Simulation summary

## rhombohedral Ag3 Rb3 Sb2 (R$\bar{3}$m, rhombohedral)
DFT-HSE06 results
calculated bandgap energy: 1.7 eV

## tetragonal As1 Bi1 In2 (I$\bar{4}$2d, tetragonal)
r2SCAN+rVV10 results
E$_f$: -0.2 eV/atom

## L10 TiGa
r2SCAN+rVV10 results
magnetic moment per atom: 0.0 μ_B/atom

## YbTaO4 (P2/c)
DFT-r2SCAN results
E$_f$: -3.4 eV/atom

## monoclinic I1 Na5 O6 (C2/m, monoclinic)
DFT-r2SCAN results
magnetic moment per atom: 0.0 μ_B/atom

## trigonal N1 O1 Ti6 (P$\bar{3}$1c, trigonal)
PBEsol+DMFT at 600 K with a fixed double counting, paramagnetic results
paramagnetic DMFT band gap: 0.0 eV
effective mass enhancement from dynamical mean-field theory: 1.19
Sommerfeld coefficient γ per formula unit from DMFT: 11.9 mJ/(mol K²)
equal-time local moment from DMFT: 1.594 Bohr magnetons
DMFT persistent local moment: 0.08 Bohr magnetons

## tetragonal B4 O14 Se1 Sr5 (P4/mnc, tetragonal)
DFT-r2SCAN results
calculated density: 4.43 g/cc
decomposition energy (negative if stable): 68 meV/atom
crystal binding energy relative to isolated atoms: 5.84 eV/atom

## hexagonal LiI
r2SCAN+rVV10 results
bulk modulus B$_0$: 17 GPa
experiment: LiI (rock salt, Fm-3m): bulk modulus = 19.16 GPa (single crystal, 295 K, adiabatic, ultrasonic pulse)